Within r2SCAN+rVV10, an interstitial W atom inside a free-standing 2H-WS2 monolayer at −2% biaxial strain (remark: the same atoms are lower as another defect; not checked against measurements) is found to have a binding energy of the free neutral atom to the sheet (positive if bound) of 1.94 eV.

Within HSE06, an adatom of In on free-standing monolayer InSe (remark: depends on the cell's size; not checked against measurements) is found to have a binding energy of the free neutral atom to the sheet (positive if bound) of 1.11 eV.